Formula & Symmetry & Method & Interband part of Im ε(ω) at a photon energy of 0.5 eV & Interband part of Im ε(ω) at a photon energy of 0.75 eV & Interband part of Im ε(ω) at a photon energy of 1 eV & Interband part of Im ε(ω) at a photon energy of 1.25 eV & Interband part of Im ε(ω) at a photon energy of 1.5 eV & Interband part of Im ε(ω) at a photon energy of 2 eV \\
\hline
Zr₅Zn₂ & C2/c, No. 15 & DFT (r2SCAN) & 71 & 53 & 48 & 39 & 33 & 26 \\